Relaxed structures from a DFT study of P substituting for Co at the coincidence interface of Si-terminated CoSi2(111) with N-terminated wurtzite AlN(000-1)

They can include metastable forms and reference structures, such as a clean host or a free molecule. Learned potentials proposed many of the starting structures, and made any amorphous part.

A periodic cell (Al52Co35N52PSi72), relaxed in r2SCAN with the first 53 atoms held:
212
Lattice="11.2757 0 0 -5.6379 9.765 0 -1.1469 0.1713 22.6088" pbc="T T T"
Co 1.336 0.037 0.411
Co 5.09 0.062 0.425
Co 3.143 3.246 0.444
Co -0.554 3.274 0.433
Co -2.417 6.636 0.377
Co 5.113 6.554 0.401
Co 3.284 9.759 0.373
Co 6.971 3.286 0.582
Si -0.534 5.492 1.172
Si 3.195 5.456 1.185
Si 1.358 8.713 1.197
Si 5.07 2.213 1.343
Si 8.859 2.172 1.307
Si 6.989 5.485 1.274
Si 5.119 8.709 1.316
Si -2.42 8.757 1.317
Si 1.305 2.182 1.351
N 0.176 6.709 19.482
N 4.488 2.232 19.63
N 7.559 2.936 19.614
N -0.649 3.712 19.625
N 2.351 4.533 19.625
N 5.415 5.24 19.62
N -2.798 5.924 19.609
N 3.19 7.514 19.621
N -2.012 8.928 19.637
N 0.988 9.7 19.614
N 9.715 0.719 19.677
N 1.488 1.466 19.693
N -5.023 8.213 19.681
Al 6.229 1.706 20.177
Al 4.09 4 20.186
Al 7.144 4.7 20.184
Al -1.04 5.482 20.207
Al 1.856 6.281 20.202
Al -0.272 8.388 20.196
Al 3.259 0.918 20.273
Al -1.973 2.517 20.271
Al 1.117 3.248 20.291
Al 4.889 6.96 20.266
Al -3.301 7.631 20.295
Al 2.716 9.279 20.291
Al 0.179 0.21 20.4
Si 0.177 4.501 22.486
Si -5.459 7.832 22.547
Si 2.111 7.807 22.468
Si -1.71 7.852 22.473
Si -1.66 1.294 22.553
Si 2.057 1.276 22.568
Si 5.848 1.311 22.583
Si 3.943 4.515 22.59
Si -3.594 4.557 22.588
Co 0.189 6.721 22.59
Si 5.089 6.541 2.75
Si -2.423 6.562 2.741
Si 1.352 6.555 2.715
Si 3.235 9.782 2.743
Si 1.331 0.037 2.786
Si 5.089 0.041 2.771
Si -0.533 3.252 2.773
Si 3.216 3.259 2.798
Si 6.968 3.263 2.844
Co -0.502 5.455 3.421
Co 3.19 5.458 3.471
Co 6.965 5.471 3.516
Co 1.348 8.716 3.47
Co 1.348 2.192 3.62
Co 5.093 2.164 3.643
Co 8.864 2.151 3.57
Co -2.436 8.73 3.553
Co 5.085 8.703 3.566
Si -2.401 4.371 4.158
Si -0.544 7.629 4.215
Si 1.338 4.362 4.338
Si 5.074 4.377 4.29
Si -4.307 7.637 4.319
Si 3.199 7.624 4.324
Si -0.526 1.093 4.372
Si 6.993 1.084 4.387
Si 3.205 1.097 4.452
Si -0.515 5.457 5.712
Si 8.888 2.091 5.838
Si 3.182 5.451 5.764
Si 6.937 5.479 5.76
Si -2.458 8.738 5.831
Si 1.334 8.725 5.794
Si 5.073 8.721 5.841
Si 5.103 2.123 5.907
Si 1.378 2.168 5.897
Co -2.42 4.352 6.393
Co -0.561 7.623 6.456
Co 5.06 4.394 6.615
Co 3.146 7.606 6.649
Co -0.482 1.079 6.726
Co -4.335 7.667 6.657
Co 1.352 4.421 6.759
Co 3.189 1.044 6.882
Co 7.082 1.037 6.902
Si -0.583 3.303 7.109
Si 7.017 3.292 7.089
Si -2.445 6.484 7.064
Si 5.053 6.555 7.147
Si 3.223 3.232 7.289
Si 1.233 6.598 7.285
Si -0.51 9.739 7.329
Si 3.372 9.671 7.543
Si -4.291 9.725 7.676
Si -2.42 4.175 8.702
Si -0.956 7.576 8.663
Si 5.239 3.71 8.779
Si -4.616 7.4 8.901
Si 3.236 7.433 8.913
Si -0.496 1.067 8.995
Si 1.71 4.217 9.009
Si 7.334 0.558 9.208
Co 7.172 2.758 9.236
Co -0.412 3.369 9.317
Co 4.965 5.886 9.276
Co -2.676 6.319 9.304
Co 3.489 2.398 9.385
Co -1.449 9.652 9.367
P 1.033 6.779 9.785
Co 3.607 9.501 9.991
Si 6.972 4.906 10.179
Si 5.506 1.686 10.29
Si 9.094 2.192 10.304
Si -0.874 5.382 10.281
Si 3.653 4.397 10.403
Co -4.974 9.523 10.361
Si 1.186 2.458 10.482
Si -3.043 8.173 10.486
Si 0.177 8.785 10.458
Si 4.935 7.685 10.565
Si 2.748 0.767 10.678
N 7.055 4.798 12.042
N 6.049 1.742 12.1
N 9.216 2.444 12.106
N -1.043 5.45 12.101
N 1.079 3.089 12.204
N 3.986 4.076 12.17
N -0.157 8.529 12.207
N 2.806 9.277 12.201
N 4.958 7.119 12.259
N -3.16 7.782 12.262
N 0.222 0.204 12.36
N 3.152 0.949 12.413
N 1.955 6.232 12.457
Al 7.449 2.993 12.604
Al 9.743 0.676 12.747
Al -0.685 3.659 12.669
Al 5.327 5.32 12.709
Al -2.817 5.974 12.652
Al 4.4 2.296 12.806
Al 2.269 4.502 12.833
Al 0.255 6.733 12.765
Al 3.165 7.549 12.809
Al 1.13 9.812 12.776
Al -4.947 8.284 12.86
Al -1.882 9.007 12.889
Al 1.434 1.412 12.991
N 7.522 2.983 14.548
N -0.688 3.709 14.586
N 5.365 5.246 14.618
N -2.858 5.961 14.575
N 9.734 0.744 14.674
N 4.492 2.257 14.688
N 2.325 4.432 14.716
N 0.137 6.751 14.666
N 3.241 7.531 14.719
N -4.984 8.222 14.737
N -1.96 8.99 14.74
N 1.051 9.775 14.664
N 1.47 1.467 14.824
Al 6.239 1.753 15.239
Al -2.006 2.481 15.207
Al 7.108 4.729 15.192
Al -1.132 5.46 15.196
Al 1.92 6.244 15.161
Al 0.162 0.205 15.317
Al 3.218 0.978 15.319
Al 1.022 3.223 15.309
Al 4.069 4.002 15.276
Al 4.955 6.998 15.271
Al -3.262 7.705 15.272
Al -0.229 8.498 15.27
Al 2.796 9.272 15.261
N 6.241 1.732 17.14
N -1.991 2.476 17.122
N 7.122 4.718 17.107
N -1.125 5.449 17.085
N 1.924 6.239 17.085
N -0.254 8.49 17.138
N 0.171 0.208 17.207
N 3.214 0.963 17.2
N 1.042 3.225 17.189
N 4.086 3.992 17.166
N 4.954 6.984 17.167
N -3.284 7.703 17.163
N 2.775 9.261 17.158
Al 0.184 6.716 17.623
Al 4.504 2.231 17.739
Al 7.558 2.966 17.715
Al -0.689 3.719 17.732
Al 2.337 4.509 17.721
Al 5.397 5.24 17.727
Al -2.834 5.954 17.715
Al 3.203 7.497 17.709
Al -1.992 8.96 17.742
Al 1.036 9.731 17.724
Al 9.717 0.725 17.771
Al 1.471 1.466 17.785
Al -5.02 8.223 17.777

A periodic cell (Al52Co35N52PSi72), relaxed in r2SCAN with the first 53 atoms held:
212
Lattice="11.2757 0 0 -5.6379 9.765 0 -1.1469 0.1713 22.6088" pbc="T T T"
Co 1.336 0.037 0.411
Co 5.09 0.062 0.425
Co 3.143 3.246 0.444
Co -0.554 3.274 0.433
Co -2.417 6.636 0.377
Co 5.113 6.554 0.401
Co 3.284 9.759 0.373
Co 6.971 3.286 0.582
Si -0.534 5.492 1.172
Si 3.195 5.456 1.185
Si 1.358 8.713 1.197
Si 5.07 2.213 1.343
Si 8.859 2.172 1.307
Si 6.989 5.485 1.274
Si 5.119 8.709 1.316
Si -2.42 8.757 1.317
Si 1.305 2.182 1.351
N 0.176 6.709 19.482
N 4.488 2.232 19.63
N 7.559 2.936 19.614
N -0.649 3.712 19.625
N 2.351 4.533 19.625
N 5.415 5.24 19.62
N -2.798 5.924 19.609
N 3.19 7.514 19.621
N -2.012 8.928 19.637
N 0.988 9.7 19.614
N 9.715 0.719 19.677
N 1.488 1.466 19.693
N -5.023 8.213 19.681
Al 6.229 1.706 20.177
Al 4.09 4 20.186
Al 7.144 4.7 20.184
Al -1.04 5.482 20.207
Al 1.856 6.281 20.202
Al -0.272 8.388 20.196
Al 3.259 0.918 20.273
Al -1.973 2.517 20.271
Al 1.117 3.248 20.291
Al 4.889 6.96 20.266
Al -3.301 7.631 20.295
Al 2.716 9.279 20.291
Al 0.179 0.21 20.4
Si 0.177 4.501 22.486
Si -5.459 7.832 22.547
Si 2.111 7.807 22.468
Si -1.71 7.852 22.473
Si -1.66 1.294 22.553
Si 2.057 1.276 22.568
Si 5.848 1.311 22.583
Si 3.943 4.515 22.59
Si -3.594 4.557 22.588
Co 0.189 6.721 22.59
Si 8.866 0.024 2.74
Si -2.413 6.562 2.739
Si 1.354 6.554 2.715
Si 1.345 0.03 2.782
Si 5.102 0.044 2.766
Si -0.532 3.259 2.771
Si 3.213 3.253 2.799
Si 6.983 3.256 2.842
Si 5.102 6.552 2.75
Co -0.505 5.465 3.427
Co 3.208 5.458 3.445
Co 6.978 5.457 3.501
Co 1.343 8.71 3.469
Co 1.333 2.166 3.628
Co 5.098 2.17 3.63
Co 8.881 2.156 3.584
Co -2.402 8.727 3.558
Co 5.085 8.731 3.564
Si -2.396 4.374 4.197
Si -4.301 7.629 4.246
Si 1.347 4.367 4.283
Si 5.086 4.375 4.283
Si -0.524 7.624 4.279
Si 3.206 7.618 4.296
Si -0.538 1.098 4.412
Si 3.22 1.1 4.431
Si 6.999 1.083 4.383
Si 3.207 5.447 5.73
Si -0.501 5.462 5.715
Si 6.971 5.468 5.744
Si -2.381 8.709 5.824
Si 1.356 8.703 5.784
Si 5.056 8.752 5.843
Si 5.12 2.147 5.888
Si 8.902 2.137 5.852
Si 1.354 2.16 5.9
Co -2.399 4.393 6.459
Co -4.31 7.655 6.508
Co 1.364 4.392 6.598
Co 5.09 4.388 6.623
Co -0.49 7.591 6.589
Co 3.179 7.596 6.593
Co 3.236 1.066 6.837
Co 7.078 1.062 6.824
Co -0.544 1.092 6.957
Si 7.032 3.303 7.106
Si -2.434 6.539 7.117
Si 5.076 6.56 7.097
Si -0.536 3.357 7.155
Si 3.205 3.272 7.252
Si -4.275 9.726 7.284
Si -0.501 9.728 7.303
Si 1.325 6.499 7.397
Si 3.228 9.587 7.588
Si -4.431 7.189 8.702
Si 5.238 3.695 8.79
Si -2.376 4.059 8.754
Si 3.208 7.228 8.82
Si -0.636 7.294 8.844
Si 1.424 4.325 8.861
Si 6.929 0.494 9.048
Si -0.719 0.748 9.194
Co 5.073 5.851 9.22
Co 7.169 2.703 9.254
Co -0.455 2.999 9.35
Co -2.536 6.192 9.335
Co 3.391 2.581 9.41
Co -1.035 9.519 9.488
P -4.84 9.073 10.045
Co 1.435 6.342 10.062
Co 2.929 9.049 10.146
Si 7.01 4.872 10.181
Si -0.709 5.225 10.296
Si 5.448 1.774 10.355
Si 8.989 2.111 10.379
Si 3.581 4.571 10.374
Si -2.736 8.064 10.415
Si 1.328 2.594 10.502
Si 0.599 8.429 10.534
Si 3.026 0.822 10.613
Si 4.827 7.565 10.556
N 7.055 4.795 12.048
N 6.027 1.771 12.14
N 9.173 2.403 12.149
N -1.04 5.377 12.115
N 1.12 3.133 12.221
N 3.973 4.147 12.153
N 1.904 6.237 12.22
N -3.136 7.792 12.192
N -0.106 8.478 12.234
N 4.939 7.126 12.271
N 2.749 9.278 12.261
N 3.173 0.941 12.384
N 0.17 0.273 12.53
Al 7.429 3.002 12.647
Al -2.811 5.965 12.624
Al -0.69 3.604 12.691
Al 5.339 5.334 12.717
Al 9.71 0.668 12.825
Al 4.377 2.344 12.815
Al 2.267 4.539 12.825
Al 0.223 6.686 12.767
Al 3.13 7.541 12.785
Al -4.959 8.329 12.827
Al 1.074 9.83 12.818
Al -1.854 8.997 12.861
Al 1.447 1.426 12.982
N 7.509 2.994 14.577
N -0.695 3.683 14.601
N 5.365 5.251 14.621
N -2.852 5.964 14.557
N 9.675 0.735 14.731
N 4.475 2.278 14.691
N 2.315 4.484 14.699
N 0.156 6.723 14.663
N 3.198 7.502 14.691
N -4.984 8.206 14.716
N -1.963 8.986 14.717
N 1.021 9.785 14.694
N 1.499 1.492 14.823
Al -2.026 2.475 15.238
Al 7.106 4.743 15.199
Al -1.137 5.443 15.192
Al 1.907 6.247 15.246
Al 0.16 0.214 15.251
Al 3.222 0.978 15.321
Al 6.221 1.767 15.257
Al 1.028 3.231 15.308
Al 4.061 4.022 15.277
Al 4.945 7.003 15.256
Al -3.268 7.704 15.261
Al -0.241 8.486 15.264
Al 2.76 9.256 15.279
N -1.998 2.48 17.141
N 7.118 4.725 17.11
N -1.13 5.447 17.081
N 1.918 6.24 17.122
N -0.263 8.482 17.133
N 0.17 0.211 17.176
N 3.217 0.96 17.2
N 6.233 1.737 17.15
N 1.044 3.231 17.187
N 4.078 3.998 17.164
N 4.943 6.99 17.155
N -3.287 7.704 17.154
N 2.762 9.249 17.168
Al 0.17 6.715 17.635
Al 4.497 2.234 17.744
Al 7.552 2.971 17.722
Al -0.69 3.719 17.735
Al 2.335 4.504 17.737
Al 5.393 5.248 17.727
Al -2.838 5.958 17.717
Al 3.203 7.5 17.728
Al -1.997 8.958 17.744
Al 1.026 9.729 17.726
Al 9.718 0.72 17.762
Al 1.466 1.461 17.776
Al -5.025 8.232 17.766

A periodic cell (Al52Co35N52PSi72), relaxed in r2SCAN with the first 53 atoms held:
212
Lattice="11.2757 0 0 -5.6379 9.765 0 -1.1469 0.1713 22.6088" pbc="T T T"
Co 1.336 0.037 0.411
Co 5.09 0.062 0.425
Co 3.143 3.246 0.444
Co -0.554 3.274 0.433
Co -2.417 6.636 0.377
Co 5.113 6.554 0.401
Co 3.284 9.759 0.373
Co 6.971 3.286 0.582
Si -0.534 5.492 1.172
Si 3.195 5.456 1.185
Si 1.358 8.713 1.197
Si 5.07 2.213 1.343
Si 8.859 2.172 1.307
Si 6.989 5.485 1.274
Si 5.119 8.709 1.316
Si -2.42 8.757 1.317
Si 1.305 2.182 1.351
N 0.176 6.709 19.482
N 4.488 2.232 19.63
N 7.559 2.936 19.614
N -0.649 3.712 19.625
N 2.351 4.533 19.625
N 5.415 5.24 19.62
N -2.798 5.924 19.609
N 3.19 7.514 19.621
N -2.012 8.928 19.637
N 0.988 9.7 19.614
N 9.715 0.719 19.677
N 1.488 1.466 19.693
N -5.023 8.213 19.681
Al 6.229 1.706 20.177
Al 4.09 4 20.186
Al 7.144 4.7 20.184
Al -1.04 5.482 20.207
Al 1.856 6.281 20.202
Al -0.272 8.388 20.196
Al 3.259 0.918 20.273
Al -1.973 2.517 20.271
Al 1.117 3.248 20.291
Al 4.889 6.96 20.266
Al -3.301 7.631 20.295
Al 2.716 9.279 20.291
Al 0.179 0.21 20.4
Si 0.177 4.501 22.486
Si -5.459 7.832 22.547
Si 2.111 7.807 22.468
Si -1.71 7.852 22.473
Si -1.66 1.294 22.553
Si 2.057 1.276 22.568
Si 5.848 1.311 22.583
Si 3.943 4.515 22.59
Si -3.594 4.557 22.588
Co 0.189 6.721 22.59
Si 1.349 6.537 2.705
Si 5.096 6.535 2.75
Si -2.42 6.556 2.741
Si 3.239 9.767 2.748
Si 5.084 0.026 2.772
Si -0.535 3.234 2.78
Si 3.19 3.231 2.804
Si 6.97 3.252 2.846
Si -4.308 9.778 2.791
Co -0.506 5.447 3.417
Co 3.19 5.436 3.44
Co 6.975 5.467 3.517
Co 1.343 8.691 3.453
Co 8.87 2.136 3.562
Co 5.072 2.152 3.621
Co -2.428 8.709 3.574
Co 5.094 8.691 3.586
Co 1.314 2.14 3.651
Si -2.394 4.357 4.168
Si 5.076 4.366 4.25
Si -0.531 7.6 4.241
Si 6.983 1.061 4.349
Si 1.336 4.333 4.314
Si -4.306 7.627 4.348
Si 3.202 7.589 4.299
Si -0.556 1.059 4.458
Si 3.185 1.075 4.459
Si -0.488 5.397 5.718
Si 3.181 5.399 5.735
Si 8.868 2.082 5.823
Si 6.979 5.47 5.762
Si 1.34 8.656 5.759
Si 5.08 2.098 5.872
Si -2.425 8.687 5.851
Si 5.064 8.695 5.886
Si 1.302 2.062 5.973
Co -2.371 4.313 6.415
Co 5.096 4.371 6.549
Co -0.503 7.542 6.51
Co 3.151 7.525 6.59
Co 1.346 4.328 6.651
Co -4.301 7.659 6.718
Co 7.024 1.033 6.753
Co -0.65 1.012 6.909
Co 3.178 1.008 6.87
Si 7.008 3.261 7.028
Si -2.396 6.467 7.106
Si 3.225 3.219 7.222
Si 5.06 6.523 7.157
Si -0.545 3.251 7.253
Si -0.53 9.683 7.265
Si 1.273 6.473 7.411
Si 3.135 9.535 7.502
Si -4.373 9.785 7.752
Si -2.6 4.328 8.602
Si 5.256 3.775 8.716
Si -0.707 7.452 8.762
Si 1.718 4.4 8.89
Si 3.156 7.183 8.857
Si 6.908 0.548 9.002
Si -4.58 7.515 8.972
Si 10.275 0.548 9.222
Co 7.189 2.812 9.225
Co 5.063 5.947 9.324
Co -2.64 6.378 9.34
Co 3.352 2.683 9.435
Co -1.021 9.643 9.44
P -0.54 3.484 9.593
Co 1.214 6.486 9.907
Co 2.775 8.97 10.146
Si 6.973 4.98 10.217
Co -4.787 9.688 10.214
Si 5.467 1.855 10.325
Si 8.975 2.154 10.304
Si 1.262 2.399 10.409
Si -0.841 5.595 10.388
Si 3.803 4.54 10.459
Si 4.848 7.866 10.504
Si -2.924 8.247 10.486
Si 0.501 8.519 10.538
Si 3.019 0.818 10.612
N 6.052 1.82 12.119
N 9.196 2.429 12.093
N 1.078 3.115 12.128
N 7.073 4.845 12.068
N 4.014 4.168 12.208
N -1.071 5.462 12.179
N 1.913 6.245 12.2
N 4.965 7.214 12.211
N 2.753 9.298 12.244
N 0.224 0.251 12.295
N -3.142 7.843 12.261
N -0.117 8.533 12.259
N 3.211 1.003 12.398
Al 7.453 3.039 12.63
Al 9.747 0.679 12.74
Al -0.694 3.654 12.667
Al 5.358 5.416 12.714
Al -2.821 6.03 12.678
Al 3.144 7.551 12.743
Al 6.727 0.103 12.806
Al 4.416 2.365 12.84
Al 2.245 4.533 12.771
Al 0.252 6.743 12.773
Al -4.932 8.344 12.83
Al 1.458 1.435 12.927
Al -1.848 9.048 12.885
N 7.529 3.014 14.563
N -0.689 3.711 14.578
N 5.377 5.293 14.618
N -2.853 5.997 14.592
N 9.732 0.747 14.659
N 4.494 2.301 14.708
N 2.313 4.484 14.661
N 0.171 6.754 14.668
N 3.213 7.516 14.665
N -4.984 8.257 14.714
N -1.951 9.018 14.739
N 1.044 9.815 14.687
N 1.481 1.494 14.776
Al -2.005 2.487 15.21
Al 7.113 4.763 15.204
Al -1.126 5.471 15.189
Al 1.92 6.258 15.222
Al 2.788 9.274 15.242
Al 0.172 0.236 15.3
Al 3.222 1.005 15.312
Al 6.24 1.788 15.261
Al 1.029 3.243 15.285
Al 4.066 4.051 15.262
Al 4.951 7.035 15.256
Al -3.263 7.74 15.27
Al -0.223 8.515 15.266
N -1.99 2.483 17.12
N 7.121 4.733 17.112
N -1.123 5.457 17.079
N 1.928 6.249 17.107
N -0.254 8.497 17.135
N 2.778 9.264 17.143
N 0.176 0.227 17.192
N 3.213 0.978 17.193
N 6.241 1.748 17.151
N 1.049 3.239 17.169
N 4.08 4.014 17.154
N 4.951 7.006 17.153
N -3.286 7.72 17.159
Al 0.179 6.726 17.631
Al 4.502 2.248 17.739
Al 7.561 2.979 17.721
Al -0.685 3.727 17.73
Al 2.339 4.514 17.733
Al 5.396 5.259 17.726
Al -2.833 5.968 17.715
Al 3.208 7.511 17.722
Al -1.991 8.973 17.742
Al 1.038 9.74 17.723
Al 9.719 0.731 17.769
Al 1.473 1.478 17.786
Al -5.019 8.241 17.776

A periodic cell (Al52Co35N52PSi72), relaxed in r2SCAN with the first 53 atoms held:
212
Lattice="11.2757 0 0 -5.6379 9.765 0 -1.1469 0.1713 22.6088" pbc="T T T"
Co 1.336 0.037 0.411
Co 5.09 0.062 0.425
Co 3.143 3.246 0.444
Co -0.554 3.274 0.433
Co -2.417 6.636 0.377
Co 5.113 6.554 0.401
Co 3.284 9.759 0.373
Co 6.971 3.286 0.582
Si -0.534 5.492 1.172
Si 3.195 5.456 1.185
Si 1.358 8.713 1.197
Si 5.07 2.213 1.343
Si 8.859 2.172 1.307
Si 6.989 5.485 1.274
Si 5.119 8.709 1.316
Si -2.42 8.757 1.317
Si 1.305 2.182 1.351
N 0.176 6.709 19.482
N 4.488 2.232 19.63
N 7.559 2.936 19.614
N -0.649 3.712 19.625
N 2.351 4.533 19.625
N 5.415 5.24 19.62
N -2.798 5.924 19.609
N 3.19 7.514 19.621
N -2.012 8.928 19.637
N 0.988 9.7 19.614
N 9.715 0.719 19.677
N 1.488 1.466 19.693
N -5.023 8.213 19.681
Al 6.229 1.706 20.177
Al 4.09 4 20.186
Al 7.144 4.7 20.184
Al -1.04 5.482 20.207
Al 1.856 6.281 20.202
Al -0.272 8.388 20.196
Al 3.259 0.918 20.273
Al -1.973 2.517 20.271
Al 1.117 3.248 20.291
Al 4.889 6.96 20.266
Al -3.301 7.631 20.295
Al 2.716 9.279 20.291
Al 0.179 0.21 20.4
Si 0.177 4.501 22.486
Si -5.459 7.832 22.547
Si 2.111 7.807 22.468
Si -1.71 7.852 22.473
Si -1.66 1.294 22.553
Si 2.057 1.276 22.568
Si 5.848 1.311 22.583
Si 3.943 4.515 22.59
Si -3.594 4.557 22.588
Co 0.189 6.721 22.59
Si 1.367 6.548 2.709
Si 5.103 6.534 2.741
Si -2.408 6.565 2.737
Si 3.242 9.766 2.748
Si 1.343 0.023 2.788
Si 5.102 0.03 2.776
Si -0.518 3.255 2.769
Si 3.235 3.264 2.795
Si 6.978 3.263 2.836
Co -0.488 5.463 3.421
Co 8.872 2.151 3.543
Co 3.213 5.463 3.486
Co 6.981 5.473 3.505
Co 1.357 8.69 3.485
Co 1.371 2.189 3.593
Co 5.112 2.163 3.632
Co -2.424 8.72 3.571
Co 5.095 8.677 3.571
Si -2.385 4.371 4.131
Si -0.516 1.085 4.309
Si 1.359 4.362 4.312
Si 5.099 4.372 4.285
Si -4.295 7.622 4.331
Si -0.531 7.619 4.262
Si 3.23 1.094 4.428
Si 7.011 1.059 4.373
Si 3.211 7.616 4.37
Si -0.472 5.44 5.712
Si 6.981 5.455 5.738
Si 8.911 2.072 5.797
Si 3.21 5.452 5.789
Si -2.42 8.704 5.839
Si 1.35 8.657 5.817
Si 5.099 8.69 5.848
Si 5.148 2.111 5.885
Si 1.417 2.18 5.854
Co -2.381 4.319 6.354
Co -0.541 7.578 6.543
Co -0.462 1.078 6.597
Co 5.139 4.382 6.609
Co 1.385 4.395 6.695
Co -4.293 7.611 6.699
Co 7.111 0.998 6.845
Co 3.248 1.057 6.828
Co 3.168 7.597 6.767
Si 7.086 3.243 7.065
Si -0.537 3.284 7.084
Si -2.399 6.436 7.069
Si 3.268 3.242 7.246
Si 5.054 6.537 7.159
Si -0.507 9.708 7.303
Si 1.229 6.545 7.443
Si -4.274 9.778 7.43
Si 3.399 9.73 7.471
Si -2.397 4.223 8.622
Si 5.343 3.62 8.712
Si -0.231 1.403 8.789
Si -0.907 7.444 8.796
Si 1.84 4.33 8.942
Si -4.671 7.739 8.902
Si 3.157 6.945 9.03
Si 6.88 0.425 9.063
Co 7.29 2.689 9.249
Co -0.301 3.624 9.319
Co 5.329 5.823 9.264
Co -2.933 6.34 9.278
Co 3.476 2.565 9.437
Co -1.202 9.655 9.439
Co 0.991 6.362 9.795
P 9.559 0.104 9.856
Si 9.214 2.379 10.313
Si 7.052 4.746 10.279
Si -1.073 5.492 10.34
Co -5.06 9.585 10.283
Si 5.531 1.784 10.363
Si 3.922 4.469 10.408
Si 1.243 2.569 10.456
Si 4.863 7.608 10.526
Si -3.032 8.225 10.478
Si 0.41 8.471 10.473
Si 2.803 0.805 10.599
N 6.039 1.776 12.147
N 9.234 2.466 12.123
N 7.064 4.769 12.112
N 1.076 3.118 12.19
N 4.012 4.142 12.181
N -1.146 5.471 12.154
N 1.863 6.229 12.227
N 4.907 7.136 12.238
N -3.208 7.812 12.248
N -0.171 8.507 12.211
N 0.171 0.235 12.319
N 3.138 0.974 12.371
N 2.706 9.273 12.472
Al 7.464 2.975 12.667
Al -0.695 3.687 12.687
Al -2.87 6.008 12.709
Al 9.693 0.677 12.771
Al 4.378 2.325 12.818
Al 2.253 4.536 12.775
Al 5.347 5.352 12.75
Al 0.2 6.725 12.762
Al 3.084 7.531 12.798
Al -4.996 8.32 12.834
Al 1.04 9.816 12.838
Al -1.902 9.024 12.859
Al 1.411 1.42 12.952
N 7.517 2.983 14.589
N -0.7 3.723 14.596
N 5.365 5.261 14.639
N -2.884 5.984 14.61
N 9.728 0.759 14.695
N 4.463 2.281 14.693
N 2.306 4.468 14.668
N 0.137 6.746 14.665
N 3.2 7.47 14.708
N -5.021 8.236 14.716
N -1.99 8.998 14.72
N 0.972 9.797 14.721
N 1.456 1.477 14.793
Al -2.01 2.484 15.232
Al 7.099 4.735 15.22
Al -1.149 5.469 15.204
Al 1.891 6.237 15.228
Al 2.758 9.263 15.181
Al 0.147 0.221 15.317
Al 3.198 0.987 15.31
Al 6.208 1.769 15.271
Al 1.016 3.234 15.29
Al 4.046 4.026 15.271
Al 4.929 7.007 15.277
Al -3.297 7.729 15.274
Al -0.267 8.498 15.278
N -1.998 2.482 17.137
N 7.111 4.723 17.122
N -1.137 5.453 17.089
N 1.907 6.237 17.114
N -0.277 8.485 17.145
N 2.762 9.257 17.124
N 0.165 0.215 17.206
N 3.202 0.968 17.193
N 6.226 1.745 17.161
N 1.04 3.231 17.174
N 4.069 4.002 17.16
N 4.941 6.993 17.168
N -3.302 7.714 17.162
Al 0.165 6.719 17.635
Al 4.49 2.238 17.742
Al 7.551 2.971 17.724
Al -0.693 3.722 17.733
Al 2.328 4.507 17.734
Al 5.385 5.248 17.729
Al -2.845 5.963 17.717
Al 3.191 7.51 17.711
Al -2.007 8.966 17.746
Al 1.028 9.73 17.712
Al 9.701 0.72 17.761
Al 1.462 1.47 17.785
Al -5.032 8.232 17.782
